Computed values

When AsBi$_{3}$Se$_{3}$ (R3m, rhombohedral) is calculated with hybrid DFT (HSE06), the calculated E$_{g}$^dir is 0.10 eV and the calculated band gap including spin-orbit coupling is 0.18 eV.
We ran DFT (r2SCAN) on a neutral O-site vacancy in potassium cuprate(III) (Cmcm, orthorhombic) and found that its vacancy-induced Δμ$_{tot}$ is 0.00 μ_B.
When ScHf5N5 (C2/m) is calculated with DFT (r2SCAN), the modulus of rigidity is 143 GPa and the Young's modulus E is 357 GPa.
When a substitutional P impurity at the N site in molybdenum dinitride (P$\bar{6}$m2, hexagonal) is calculated with the study of a defect (r2SCAN, against HSE06's band edges), the ΔH$_{f}$ of the defect at E$_{F}$ = E$_{VBM}$ + E$_{g}$/2 in its most favorable growth limit is 2.68 eV.
We ran rev-vdW-DF2 on LiO$_{2}$Sb (C2/c, monoclinic) and found that its V/N is 15.5 Å3/atom.
We ran r2SCAN+rVV10 on calcium zinc oxide (CaZn$_{7}$O$_{8}$) (P3m1, trigonal) and found that its modulus of rigidity is 34 GPa and its Young's modulus E is 94 GPa.
When a neutral O-site vacancy in cubic hafnium vanadate (Pa$\bar{3}$, cubic) (O-rich) is calculated with r2SCAN+U, the ΔE$_{f}$ is 4.82 eV.
We ran DFT (r2SCAN) on Ti2FeCoSb2 (R3m) and found that its magnetic moment per atom is 0.17 μ_B/atom.
We ran DFT (r2SCAN) on thulium vanadium oxide (Tm$_{2}$V$_{2}$O$_{7}$) (Fd$\bar{3}$m, cubic) and found that its ΔH$_{f}$ is -3.30 eV atom⁻¹.
When an interstitial Co atom in Al$_{2}$GeN$_{4}$Zn (I$\bar{4}$2m, tetragonal) is calculated with the study of a defect (r2SCAN, against HSE06's band edges), the ΔH$_{f}$ of the defect at E$_{F}$ = E$_{VBM}$ + E$_{g}$/2 in its most favorable growth limit is 5.22 eV and the interstitial formation energy at mid-gap (elemental reference) is 4.56 eV.
When the (130) Cu$_{3}$Se$_{2}$TaTe$_{2}$ surface (Cmm2, orthorhombic) is calculated with r2SCAN+rVV10, the surface energy σ is 0.74 J m⁻².
When samarium indium telluride (Sm$_{2}$InTe) (Cmcm, orthorhombic) is calculated with r2SCAN+rVV10 (remark: 4f moments left out), the magnetic moment per atom is 0.00 μ_B/atom.
When rubidium lead telluride (Rb$_{2}$Pb$_{2}$Te$_{3}$) (C2/c, monoclinic) is calculated with r2SCAN+rVV10, the ΔH$_{f}$ is -0.80 eV atom⁻¹.
When the (213) surface of MgTaIr2 (I4/mmm) is calculated with DFT (r2SCAN), the surface energy σ is 2.31 J m⁻².
When ordered Mg$_{1.5}$Zn$_{0.5}$Ag$_{3}$ (P4mm, tetragonal) is calculated with DFT (r2SCAN), the ΔH$_{f}$ is -0.13 eV atom⁻¹.
We ran a search for surface states (r2SCAN+rVV10) on cubic indium monoarsenide (F$\bar{4}$3m, cubic) and found that its calculated energy depth to which empty surface states extend into the bandgap is 0.00 eV, its calculated band gap narrowing due to occupied surface states is 0.00 eV and its calculated total extent of surface states into the band gap is 0.00 eV.
We ran DFT (r2SCAN) on manganese palladium germanide (MnPd$_{3}$Ge$_{2}$) (Pnma, orthorhombic) and found that its ΔH$_{f}$ is -0.47 eV atom⁻¹.
When the (101) ordered AgAlTe$_{0.5}$Se$_{1.5}$ surface (C2, monoclinic) is calculated with the study of adsorption in HSE06 (starting from r2SCAN+rVV10's structures) (remark: at this coverage), the E$_{ad}$ of O using HSE06 is 0.95 eV and the HSE06 adsorption energy difference ΔE_O* − ΔE_S* is 0.69 eV.
When As$_{2}$MoO$_{8}$Ra (C2/m, monoclinic) is calculated with r2SCAN+U, the calculated E$_{g}$^dir is 1.79 eV and the calculated band gap including spin-orbit coupling is 1.77 eV.
When platinum telluride (Pt$_{3}$Te$_{2}$) (P$\bar{3}$m1, trigonal) is calculated with DFT (r2SCAN), the ΔH$_{f}$ is -0.21 eV atom⁻¹.
When B$_{2}$HfNi$_{5}$O$_{10}$ (Pbam, orthorhombic) is calculated with r2SCAN+U, the maximum local magnetic moment is 1.70 μ_B, the saturation magnetisation μ_0M_s is 0.00 T and the energetic preference for ferromagnetism over the lowest-lying alternative ordering is -29 meV per magnetic atom.
We ran RPBE on Ag$_{5}$Sn$_{2}$ intermetallic (C2/c, monoclinic) and found that its oxygen adsorption energy calculated with the RPBE functional is 1.04 eV.
When barium nickel zirconium fluoride (Ba$_{2}$NiZr$_{3}$F$_{20}$) (P1, triclinic) is calculated with DFT (r2SCAN), the magnetic moment per atom is 0.00 μ_B/atom.
When Y16PdAl15O48 (P-1) is calculated with DFT (PBEsol), the calculated bandgap is 0.61 eV.